DFT results

* formation of the CH2⁺/SH⁻ ion pair in electron collisions with free CH2SH molecules, parent molecule: sulfanylmethyl radical: CCSD(T)//ωB97X-D3(BJ) (remark: not checked against measurements) thermochemical threshold energy at 0 K 11.86 eV
* one additional C atom incorporated in an amorphous Ta36Si14N50 matrix, in one cell, at the highest saddle of the easiest endless path, with nearby atoms N 1.37, Ta 2.05, Ta 2.15, Ta 2.43 Å away, without zero-point energy: RPBE on rescaled r²SCAN geometries (remark: not checked against measurements; for H in metallic glasses such barriers are mostly above the measured ones; a learned potential made the glass) activation energy of permeation (per atom, from diamond) 3.11 eV, activation energy of diffusion 2.78 eV